Computed values

Crystal	Symmetry	Theory	Result
indium gallium aluminum arsenide (In₈Ga₃AlAs₁₂)	I4̄	the study of doping limits (r2SCAN, against HSE06's band edges)	p-type Fermi level limit above Ev -0.44 eV; n-type pinning energy below the CBM -0.92 eV
LuSbBr₃	P3̄	the study of doping limits (r2SCAN+rVV10, against HSE06's band edges)	p-type Fermi level limit above Ev -1.11 eV; n-type pinning energy below the CBM 0.05 eV
GaLiSiTeS₃	P1	the study of doping limits (r2SCAN, against HSE06's band edges)	p-type Fermi level limit above Ev 1.20 eV; n-type pinning energy below the CBM 1.48 eV; lower of the n-type and p-type doping limits 1.20 eV
CdLi₆Ge₃Te₂Se₄S₄	C2	the study of doping limits (r2SCAN, against HSE06's band edges)	p-type Fermi level limit above Ev 1.04 eV; n-type pinning energy below the CBM 1.07 eV
thallium niobium sulfide (Tl₃NbS₄)	Pnma	the study of doping limits (r2SCAN+rVV10, against HSE06's band edges)	p-type Fermi level limit above Ev 0.54 eV
ordered K₀.₈₇₅Li₀.₁₂₅Si	Pa3̄	the study of doping limits (r2SCAN+rVV10, against HSE06's band edges)	p-type Fermi level limit above Ev 0.41 eV; n-type pinning energy below the CBM -0.13 eV; lower of the n-type and p-type doping limits -0.13 eV
MgIn2O4	Imma	the study of doping limits (r2SCAN, against HSE06's band edges)	p-type Fermi level limit above Ev 2.04 eV; n-type pinning energy below the CBM -0.70 eV
pyrite-type CdSe₂	-	the study of doping limits (r2SCAN+rVV10, against HSE06's band edges)	p-type Fermi level limit above Ev -0.46 eV